Calculated properties

According to harmonic transition-state theory on r2SCAN+rVV10//rev-vdW-DF2, the surface reaction TiF2* → TiF* + F* on the Al-terminated γ-TiAl(110) surface (remark: the same calculation in rev-vdW-DF2 missed its lab check on barriers; the energy of spin polarization is rev-vdW-DF2's; the slab's lower magnetic state isn't used) has a base-10 logarithm of the forward reaction rate constant in s⁻¹ at 200 °C of -1.2, a base-10 logarithm of the forward reaction rate constant in s⁻¹ at 300 °C of 1.2, a base-10 logarithm of the forward reaction rate constant in s⁻¹ at 400 °C of 3.0 and a log10 of the backward rate constant in site⁻¹ s⁻¹ at 300 °C and unit coverages of 8.8.
At the harmonic transition-state theory on r2SCAN+rVV10//rev-vdW-DF2 level, the process Mo(NH3)Cl2(a) → Mo(HCl)(NH2)Cl(a) on a β-Mo2N(001) slab terminated by Mo/N (remark: the same calculation in rev-vdW-DF2 missed its lab check on barriers) shows a base-10 logarithm of the forward reaction rate constant in s⁻¹ at 200 °C of -4.7, a base-10 logarithm of the forward reaction rate constant in s⁻¹ at 300 °C of -1.7, a base-10 logarithm of the forward reaction rate constant in s⁻¹ at 400 °C of 0.5 and a log10 of the reverse rate constant in s⁻¹ at 300 °C of 10.1.
At the harmonic transition-state theory on r2SCAN+rVV10//rev-vdW-DF2 level, the reaction Mo(cyclo[CCHCHCHCHCH])(C6H6)* → Mo(C6H6)* + cyclo[CCHCHCHCHCH]* on Mo(111) (remark: the same calculation in rev-vdW-DF2 missed its lab check on barriers) shows a base-10 logarithm of the forward reaction rate constant in s⁻¹ at 200 °C of 12.0, a base-10 logarithm of the forward reaction rate constant in s⁻¹ at 300 °C of 12.0, a base-10 logarithm of the forward reaction rate constant in s⁻¹ at 400 °C of 12.1 and a log10 of the backward rate constant in site⁻¹ s⁻¹ at 300 °C and unit coverages of 9.2.
According to harmonic transition-state theory on r2SCAN+rVV10//rev-vdW-DF2, the reaction Hdmpd* → dmpd* + H* on Ru(0001) (Hdmpd: 2,4-dimethyl-1,3-pentadiene, dmpd: 2,4-dimethylpentadienyl) (remark: the same calculation in rev-vdW-DF2 missed its lab check on barriers) has a base-10 logarithm of the forward reaction rate constant in s⁻¹ at 200 °C of 9.3, a base-10 logarithm of the forward reaction rate constant in s⁻¹ at 300 °C of 9.9, a base-10 logarithm of the forward reaction rate constant in s⁻¹ at 400 °C of 10.4, a log10 of the backward rate constant in site⁻¹ s⁻¹ at 300 °C and unit coverages of 3.2 and a log10 of the reactive sticking coefficient at 300 °C of 0.0.
At the harmonic transition-state theory on RPBE//rev-vdW-DF2 level, SiH2I2* dissociation into SiHI2* and H* on the Si-terminated C49-TiSi2(021) surface (a < c < b) (remark: it probably has a faster way to split; the saddle is mainly another motion than the bond's breaking; further bonds break past the saddle; the reactant is unbound in this method, so this means little) shows a base-10 logarithm of the forward reaction rate constant in s⁻¹ at 200 °C of 8.4, a base-10 logarithm of the forward reaction rate constant in s⁻¹ at 300 °C of 9.0 and a base-10 logarithm of the forward reaction rate constant in s⁻¹ at 400 °C of 9.5.
At the harmonic transition-state theory on r2SCAN+rVV10//rev-vdW-DF2 level, release of N,N'-dimethylacetamidinate from adsorbed Al(Me-amd)(C2H5)2 as Me-amd*, leaving Al(C2H5)2*, on Al/Ni-terminated NiAl(110) (Me-amd: N,N'-dimethylacetamidinate) (remark: the same calculation in rev-vdW-DF2 missed its lab check on barriers) shows a base-10 logarithm of the forward reaction rate constant in s⁻¹ at 200 °C of 10.1, a base-10 logarithm of the forward reaction rate constant in s⁻¹ at 300 °C of 10.6, a base-10 logarithm of the forward reaction rate constant in s⁻¹ at 400 °C of 11.0, a log10 of the backward rate constant in site⁻¹ s⁻¹ at 300 °C and unit coverages of 8.9 and a log10 of the reactive sticking coefficient at 300 °C of 0.0.
According to harmonic transition-state theory on r2SCAN+rVV10//rev-vdW-DF2, the conversion of cyclo[C(CH3)(SiH3)CHCHCHCH]* to cyclo[C(CH3)(SiH2)CHCHCHCH]* + H* over PtSi(011) (Si-terminated, axes chosen so that b < a < c) (remark: the same calculation in rev-vdW-DF2 missed its lab check on barriers; the barrier may be too low, as DFT didn't follow the whole path) has a base-10 logarithm of the forward reaction rate constant in s⁻¹ at 200 °C of 8.7, a base-10 logarithm of the forward reaction rate constant in s⁻¹ at 300 °C of 9.2, a base-10 logarithm of the forward reaction rate constant in s⁻¹ at 400 °C of 9.6, a log10 of the backward rate constant in site⁻¹ s⁻¹ at 300 °C and unit coverages of -1.8 and a log10 of the reactive sticking coefficient at 300 °C of 0.0.
According to harmonic transition-state theory on r2SCAN+rVV10//rev-vdW-DF2, the reaction BCl* → B* + Cl* on Ni(111) (remark: the same calculation in rev-vdW-DF2 missed its lab check on barriers) has a base-10 logarithm of the forward reaction rate constant in s⁻¹ at 200 °C of 0.9, a base-10 logarithm of the forward reaction rate constant in s⁻¹ at 300 °C of 2.9, a base-10 logarithm of the forward reaction rate constant in s⁻¹ at 400 °C of 4.3 and a log10 of the backward rate constant in site⁻¹ s⁻¹ at 300 °C and unit coverages of 5.3.
According to harmonic transition-state theory on RPBE//rev-vdW-DF2, the elementary step cyclo[CCH(O)CH2CH2CCHCHCH]* + O* -> cyclo[C(O)CCHCHCHCCH2CH2]* + OH* on the Rh(211) surface has a log10 of the forward rate coefficient in s⁻¹ per surface site at 200 °C, for unit coverages of the reactants of -0.6, a log10 of the forward rate coefficient in s⁻¹ per surface site at 300 °C, for unit coverages of the reactants of 1.8, a log10 of the forward rate coefficient in s⁻¹ per surface site at 400 °C, for unit coverages of the reactants of 3.5 and a log10 of the backward rate constant in site⁻¹ s⁻¹ at 300 °C and unit coverages of -2.6.
According to harmonic transition-state theory on r2SCAN+rVV10//rev-vdW-DF2, transfer of one I atom from adsorbed cyclo[CH(SiI3)CHCHCHCH] to the surface, giving cyclo[CH(SiI2)CHCHCHCH]*, on the silicon-terminated (10-12) facet of TaSi2 (remark: the same calculation in rev-vdW-DF2 missed its lab check on barriers) has a base-10 logarithm of the forward reaction rate constant in s⁻¹ at 200 °C of 1.4, a base-10 logarithm of the forward reaction rate constant in s⁻¹ at 300 °C of 3.4, a base-10 logarithm of the forward reaction rate constant in s⁻¹ at 400 °C of 4.8 and a log10 of the reactive sticking coefficient at 300 °C of -2.6.
According to harmonic transition-state theory on r2SCAN+rVV10//rev-vdW-DF2, the reaction SiFN(CH3)2* → N(CH3)2* + SiF* on Ni/Si-terminated NiSi(111) (remark: the same calculation in rev-vdW-DF2 missed its lab check on barriers; the surface itself rearranges) has a base-10 logarithm of the forward reaction rate constant in s⁻¹ at 200 °C of 5.9, a base-10 logarithm of the forward reaction rate constant in s⁻¹ at 300 °C of 7.2 and a base-10 logarithm of the forward reaction rate constant in s⁻¹ at 400 °C of 8.1.
According to harmonic transition-state theory on r2SCAN+rVV10//rev-vdW-DF2, the reaction CH2C(O)CHNCH2O* → CH2C(O)CHNCHO* + H* on Cu(111) (remark: the same calculation in rev-vdW-DF2 missed its lab check on barriers) has a base-10 logarithm of the forward reaction rate constant in s⁻¹ at 200 °C of 5.1, a base-10 logarithm of the forward reaction rate constant in s⁻¹ at 300 °C of 6.4, a base-10 logarithm of the forward reaction rate constant in s⁻¹ at 400 °C of 7.4 and a log10 of the backward rate constant in site⁻¹ s⁻¹ at 300 °C and unit coverages of 3.5.
At the harmonic transition-state theory on optB88-vdW//rev-vdW-DF2 level, bond scission in SiH2I2* giving SiH2I* + I* on Si-terminated tetragonal MoSi2(112) after adsorption of an additional 16.9 Si atoms nm⁻² (1.24 nm² cell) (remark: the same calculation in rev-vdW-DF2 missed its lab check on clean surfaces' barriers; the surface itself rearranges; the layer rearranges into a lower form than its reference; the layer has a lower arrangement that the search missed; counts from the reactant's rearranged layer) shows a base-10 logarithm of the forward reaction rate constant in s⁻¹ at 200 °C of 9.9, a base-10 logarithm of the forward reaction rate constant in s⁻¹ at 300 °C of 10.3, a base-10 logarithm of the forward reaction rate constant in s⁻¹ at 400 °C of 10.6 and a log10 of the backward rate constant in site⁻¹ s⁻¹ at 300 °C and unit coverages of -2.1.
According to harmonic transition-state theory on RPBE//rev-vdW-DF2, the reaction SiCl* → Cl* + Si* on Si-terminated CoSi2(111) has a base-10 logarithm of the forward reaction rate constant in s⁻¹ at 200 °C of 3.3, a base-10 logarithm of the forward reaction rate constant in s⁻¹ at 300 °C of 5.0, a base-10 logarithm of the forward reaction rate constant in s⁻¹ at 400 °C of 6.2 and a log10 of the backward rate constant in site⁻¹ s⁻¹ at 300 °C and unit coverages of 9.0.
At the harmonic transition-state theory on rev-vdW-DF2 level, AlClI* → AlCl* + I* on Al/Sc-terminated Al3Sc(111) (remark: this method missed its lab check on barriers) shows a base-10 logarithm of the forward reaction rate constant in s⁻¹ at 200 °C of 12.2, a base-10 logarithm of the forward reaction rate constant in s⁻¹ at 300 °C of 12.3, a base-10 logarithm of the forward reaction rate constant in s⁻¹ at 400 °C of 12.3 and a log10 of the backward rate constant in site⁻¹ s⁻¹ at 300 °C and unit coverages of 10.2.
At the harmonic transition-state theory on rev-vdW-DF2 level, the reaction Ir(CH2CHCH2)3* → Ir(CH2CHCH2)2* + CH2CHCH2* on Ir(111) (remark: this method missed its lab check on barriers; only an estimate, as no saddle converged) shows a base-10 logarithm of the forward reaction rate constant in s⁻¹ at 200 °C of 11.5, a base-10 logarithm of the forward reaction rate constant in s⁻¹ at 300 °C of 11.7, a base-10 logarithm of the forward reaction rate constant in s⁻¹ at 400 °C of 11.8, a log10 of the backward rate constant in site⁻¹ s⁻¹ at 300 °C and unit coverages of -15.7 and a log10 of the reactive sticking coefficient at 300 °C of 0.0.